Computed values

orthorhombic Ga4 Y3 in Cmcm by r²SCAN → unscreened plasma energy of free electrons 2.59 eV, least unscreened plasma energy over polarisations 1.83 eV, lowest plasmon 13.79 eV, sunlight absorbed by an opaque piece 45 %, daylight through a 10 nm film 32 %, width of hyperbolic range 0.00 eV
rhombohedral Ga1 Mg2 Zn16 in R3m by r²SCAN → unscreened plasma energy of free electrons 5.74 eV, least unscreened plasma energy over polarisations 5.59 eV, lowest plasmon 12.09 eV, plasmonic quality −ε1/ε2 at 633 nm 0.81, sunlight absorbed by an opaque piece 19 %, daylight through a 10 nm film 10 %
tetragonal La5 Pd1 Te4 in I4/mmm by r2SCAN+rVV10 → unscreened plasma energy of free electrons 2.65 eV, least unscreened plasma energy over polarisations 2.46 eV, lowest plasmon 11.50 eV, sunlight absorbed by an opaque piece 59 %, daylight through a 10 nm film 62 %, width of hyperbolic range 0.00 eV
orthorhombic Ca1 Mg4 Rh1 in Pmma by r²SCAN → unscreened plasma energy of free electrons 4.27 eV, least unscreened plasma energy over polarisations 3.78 eV, lowest plasmon 10.08 eV, plasmonic quality −ε1/ε2 at 633 nm 1.0, sunlight absorbed by an opaque piece 28 %, daylight through a 10 nm film 38 %
orthorhombic Ga5 La1 Ru2 in Immm by r²SCAN → unscreened plasma energy of free electrons 3.98 eV, least unscreened plasma energy over polarisations 3.01 eV, lowest plasmon 14.09 eV, plasmonic quality −ε1/ε2 at 633 nm 0.16, sunlight absorbed by an opaque piece 42 %, daylight through a 10 nm film 31 %
monoclinic Ga3 Rh7 in C2/m by r²SCAN → unscreened plasma energy of free electrons 3.52 eV, least unscreened plasma energy over polarisations 2.41 eV, lowest plasmon 18.72 eV, plasmonic quality −ε1/ε2 at 633 nm 0.24, sunlight absorbed by an opaque piece 33 %, daylight through a 10 nm film 15 %
orthorhombic Ca2 Ge2 In3 in Cmmm by r²SCAN → unscreened plasma energy of free electrons 5.47 eV, least unscreened plasma energy over polarisations 4.92 eV, lowest plasmon 12.30 eV, plasmonic quality −ε1/ε2 at 633 nm 0.60, sunlight absorbed by an opaque piece 30 %, daylight through a 10 nm film 23 %
orthorhombic O3 Os1 Yb1 in Cmcm by r²SCAN → unscreened plasma energy of free electrons 1.29 eV, lowest plasmon 10.68 eV, sunlight absorbed by an opaque piece 78 %, daylight through a 10 nm film 80 %, mean interband ε2 from 800 to 2500 nm 4.3